Calculated properties

Crystal; Space group; Method; Permittivity at 633 nm (ε1); Permittivity at 633 nm (ε2)
Ca2MgBiN; P4/mmm; r2SCAN meta-GGA; 11; 3.9
TaV₂Ga; No. 123; r2SCAN meta-GGA; 8.9; 29